DFT results

Q: What does r2SCAN+rVV10//rev-vdW-DF2 give for MoOBr4 adsorbed on Si-terminated tetragonal MoSi2(112) (remark: the same calculation in rev-vdW-DF2 missed its lab check on binding energies; the surface itself rearranges; some starts fell apart, so it may be short-lived)?
A: The harmonic ΔG_ads at 200 °C, 10 Pa is -2.60 eV, the harmonic ΔG_ads at 300 °C, 10 Pa is -2.32 eV and the harmonic ΔG_ads at 400 °C, 10 Pa is -2.05 eV.

Task: estimate the dielectric-dependent range-separated hybrid r2SCAN result for Cr on Zr's site in free-standing monolayer 1T-ZrSe2 (remark: a shallow level, mostly set by the cell's size; depends on the cell's size; such values missed their lab check).
Answer: acceptor level (0/-1) above E_v 0.50 eV, acceptor level (0/-1) below E_c 1.32 eV and vacuum-referenced (0/-1) charge transition level -5.99 eV

Q: What does ωB97M-V//ωB97X-D3(BJ) give for the gas-phase dissociation TiCp2Me2 → TiCp2Me + CH3 (remark: not checked against measurements)?
A: The energy required to break the bond at T = 0 K is 1.64 eV.

Task: estimate the LDA on r2SCAN+rVV10 geometries result for a shorted metal-ferroelectric-metal structure of Pca2_1 Hf₀.₅Zr₀.₅O₂(111) with Ru(0001) as top and bottom electrodes (6 cation planes thick, ordered alloy, hcp Ru strained to fit the film, abrupt single-domain model, polarization counted from cubic fluorite, with 1/2 F added for each outermost cation at its top interface, at the bottom electrode) (remark: the same calculation in r2SCAN+rVV10 missed its lab check; includes any change in the interface's bonding).
Answer: change in electron barrier height on polarisation reversal (pointing away from the electrode minus towards it) -0.15 eV

Task: estimate the r²SCAN result for Cl on O's site in amorphous In-Ga oxide (In:Ga = 2:1) (charge +1, as a chloride ion, with Cl bonded to Ga at 2.30 Å, Ga at 2.63 Å, In at 2.64 Å, In at 2.78 Å) (remark: a learned potential made the glass).
Answer: highest harmonic vibrational frequency of the defect atoms (host fixed) 264 cm⁻¹ and q_Bader of that Cl -0.63 e

Q: What does r²SCAN give for the B–O complex (B_Si–Oᵢ) in beta-trisilicon tetranitride (net charge -1 e)?
A: The net atomic charge from Bader analysis for one N atom 2.7 Å from the center of the defect is -2.26 e, the mean Bader charge per atom for 2 N atoms lying 2.8 Å from the defect center is -2.30 e, the net atomic charge from Bader analysis for one Si atom 3.0 Å from the center of the defect is 3.08 e, the net atomic charge from Bader analysis for one Si atom 3.3 Å from the center of the defect is 3.08 e, the net atomic charge from Bader analysis for one N atom 3.5 Å from the center of the defect is -2.30 e and the net atomic charge from Bader analysis for one Si atom 3.7 Å from the center of the defect is 3.08 e.

Task: estimate the RPBE result for interfacial H in the Al(111)/Ti-TiN(111) coincidence interface (Ti-terminated TiN) (1 solute per 0.90 nm², 13:12 surface unit cell match, twist angle 16.1°, TiN strain -1.7% and -1.7%) (remark: not checked against measurements; an idealized interface, with no sites tried inside the TiN).
Answer: segregation energy from interstitial solution in bulk aluminum to the energetically most favourable site (negative if bound) -0.62 eV

Task: estimate the HSE06 ΔSCF on r2SCAN+rVV10 geometries result for a surface Al atom (bonded to 3 O, and to O of the adsorbate; 0.3 Å above the adsorbate-free surface's top heavy atom) beside intact adsorbed MoOCl4 on clean α-Al₂O₃(0001) (surface coverage 0.73 nm⁻²) (remark: its lab check passed, but had no case like this; partly dissociated, with a bond stretched by over 18%; a bond of the surface opens).
Answer: Al 2p3/2 CLS relative to the substrate component 0.22 eV

Task: estimate the PBEsol ΔSCF on r2SCAN+rVV10 geometries result for a C atom (in C14H17Ru; bonded to 2 H and C, and to Ir of the surface) of the adsorbed product of the step Ru(EtCp)2 → C14H17Ru* + H* (Ru(EtCp)2 dissociates at a C-H bond of an ethyl's CH3) on bare Ir(111) (coverage 0.98 per nm²) (remark: its lab check passed, but had no case like this; the product may have lower forms).
Answer: C 1s core-level binding energy relative to E_F (calibrated against one experimental peak) 283.26 eV

Task: estimate the ωB97M-V//r2SCAN+rVV10 result for the reaction N-H* + SiMe3(NMe2) → N-SiMe3* + HNMe2 (first ligand exchange) on AlN(101̄0) with full NH₂ coverage of the surface Al sites and full H coverage of the surface N sites (one per site) (surface cell area 0.93 nm²) (remark: not checked against measurements).
Answer: ΔE_ads before reaction (negative if bound) -0.63 eV, ΔE_rxn from the separated reactants to the separated products -0.28 eV, pre-desorption reaction energy, from separated reactants to adsorbed products -0.71 eV and product desorption energy 0.43 eV

Task: estimate the rev-vdW-DF2//r2SCAN+rVV10 result for the etch step (*Ge)(*Si)GeCl2 + HCl(g) → (*Si)GeCl3 + *GeH (HCl breaking the Ge-Ge back bond; once the site has reacted with 1 HCl) on Si₀.₅Ge₀.₅(100)-(2×1):Cl (one Cl per dimer atom) (at the Ge that starts bonded to Cl at 2.17, Cl at 2.18, Si at 2.41 and Ge at 2.45 Å, whose 2.45 Å bond breaks, 1.22 nm² cell) (remark: r2SCAN+rVV10 missed its lab check on barriers; includes the strain of a crowded layer; one random arrangement of the alloy).
Answer: forward barrier from the adsorbed state 1.58 eV, E_TS (relative to separated reactants) 1.40 eV, E_a (reverse) 1.34 eV and ΔE‡_overall (maximum of E_j − E_i with state j after state i) 1.58 eV

Q: What does r2SCAN-D4//ωB97X-D3(BJ) give for dissociative electron attachment to gas-phase MoSF₂ yielding S⁻ and MoF₂ (remark: not checked against measurements)?
A: The 0 K thermochemical limit for the reaction is 2.72 eV.

Q: What does HSE06+rVV10 on r2SCAN+rVV10 geometries give for single Y atom on free-standing graphene with a six-atom vacancy (one ring removed) whose 6 edge atoms are each terminated by one H (remark: the same calculation in r2SCAN+rVV10 missed its lab check)?
A: The adsorption energy at the most stable site, relative to the isolated atom (positive = bound) is 2.16 eV, the E_TS − E_free atom for penetration through the sheet is -0.78 eV, the relative energy of the deepest site (zero: adatom on pristine sheet) is -0.46 eV and the transition-state energy for passing through the sheet, relative to an adatom on the pristine sheet is 0.92 eV.

Task: estimate the PBE0-D3(BJ) on r2SCAN+rVV10 geometries result for the reaction Si-Si + H2O → Si-OH + H-Si of one molecule with one Si-Si bond in silicon (amorphous, hydrogenated, 10 at.% H, cell formula H₁₂Si₁₀₈) (at a 2.34 Å bond chosen as representative, where the Si under attack is bound to 4 Si and the departing Si to 4 Si, the latter's back bonds at 106°, 106° and 109° to the bond) (remark: the same calculation in r2SCAN+rVV10 missed its lab check on reaction energies; a learned potential made the glass; other bonds change too; some cells of the glass have a lower form).
Answer: reaction energy ΔE referenced to the isolated molecule and the bare glass, negative if favorable 1.52 eV

Q: What does r2SCAN+rVV10//rev-vdW-DF2 give for Al(CH3)3 adsorbed on Al/Ni-terminated NiAl(110) precovered with 1.2 acac per nm² (1.64 nm² cell, acac: acetylacetonate) (remark: the same calculation in rev-vdW-DF2 missed its lab check on clean surfaces; the clean surface's cell may differ in width)?
A: The change in adsorbate binding energy from the clean surface (positive = weakened, negative = strengthened) is -0.08 eV.

Task: estimate the PBEsol on rescaled r2SCAN geometries result for Ar at an interstitial site in CuAl₂ (copper dialuminide) (space group I4/mcm) (most stable site, Ar next to 8 Al and 4 Cu, host Al displaced off the lattice sites, Ar taken from Ar gas) (remark: not checked against measurements; the small cell strains the interstitial, raising its energy).
Answer: solution energy without ZPE correction 5.92 eV and solution energy with zero-point vibrational energy (ZPVE) evaluated at the r2SCAN level 5.95 eV

Q: What does ωB97X-D3(BJ) give for an intermediate of the gas-phase oxidative addition RhCp(CO) + CH4 → RhH(CH3)Cp(CO) (singlet, with both the old and the new bonds)?
A: The entropy with respect to the infinitely separated reactants (298 K, 1 bar) is -124.7 J/(mol K) and the Hirshfeld group charge Q of the atoms originating from the first reactant is -0.04 e.

Task: estimate the ωB97X-D3(BJ) result for gaseous AlI (name: aluminium monoiodide).
Answer: zero-point vibrational energy (ZPVE) 0.021 eV and harmonic vibrational wavenumber 344 cm⁻¹

Q: What does optB88-vdW//rev-vdW-DF2 give for the reaction CCHC* → CHC* + C* on Ru(0001) precovered with 3.9 O per nm² (1.02 nm² cell) (remark: not checked against measurements)?
A: The reaction energy with each species adsorbed separately is 0.53 eV.

Task: estimate the transition-state theory on r2SCAN+rVV10 result for the reaction aniline → NHPh* + H* (by N-H scission, opening one of the surface's Si-N bonds) on amorphous Si₂N₂O surface model with NH₂, OH and NH groups at respective areal densities of 1.7, 3.4 and 3.4 nm⁻² (surface cell area 1.18 nm², p = 10 Pa) (remark: this method missed its lab check on sticking probabilities; its edge-sharing tetrahedra may be unusually reactive; one patch of a glass that a learned potential made; the slab has a lower form; with estimated vibrations).
Answer: log10(ν / s⁻¹) of the reaction out of the adsorbed state at 250 °C 11.8 and common logarithm of the forward reaction rate coefficient (per second, from the adsorbed state) at 250 °C -3.6

Q: What does ωB97M-V/C-PCM//B3LYP-D4 give for the breaking of the Si-Ge bond in a cluster model of SiGe, Si(SiH₃)₂(OH)-GeH₃, on reaction with F⁻ in the aqueous phase (3 added explicit waters, c(etchant) = 1 mol/L, along the associative path) (remark: this method missed its lab check; the change with temperature is unreliable; rough, as its top isn't a saddle; a lower path may exist; ωB97M-V's barriers for Ge and SiGe are far above those from measured etch rates)?
A: The per-bond log10 TST rate (rate in s⁻¹) for 1 M etchant at T = 80 °C is 3.5.

Task: estimate the r²SCAN result for Ga₈Rh₃Y₃ (space group Immm) (lattice parameters a < b < c).
Answer: length of lattice vector a 4.170 Å, b lattice parameter 9.732 Å and c-axis lattice parameter 12.302 Å

Q: What does ωB97M-V//r2SCAN+rVV10 give for EtSH adsorbed on fluorinated bixbyite Y2O3(111), with 3.1 bridging F per nm² (coverage 0.52 per nm², reacted: split into C2H5S (on Y) and H (on O), 1 S-H bond opened) (remark: not checked against measurements; other products may be lower)?
A: The adsorption energy of the reacted state relative to the gas-phase molecule (negative if exothermic) is -1.97 eV.

Q: What does HSE06-D3(BJ)//r2SCAN+rVV10 give for the reaction Ru(EtCp)2 → C14H17Ru* + H* (by C-H scission, and then H2O leaves to the gas; Ru(EtCp)2 = bis(ethylcyclopentadienyl)ruthenium) at a full inhibitor layer of acetic acid (bound by AcOH + OH* → C2H3O2* + H2O; 5.6 per nm²), less one molecule per cell, on Cu native-oxide surrogate, Cu₂O(100) with 5.6 bridging OH per square nanometer (1.43 nm² surface unit cell) (remark: not checked against measurements)?
A: The apparent activation energy relative to the separated reactants is 1.40 eV, the activation energy E_a referenced to the adsorbed state is 2.19 eV, the shift of the transition-state energy by the inhibitor, inhibited less uninhibited surface, each at its best site is 0.95 eV, the energy of the adsorbed products relative to the separated reactants is 0.55 eV and the ΔE_rxn (separated reactants → separated products) is 1.49 eV.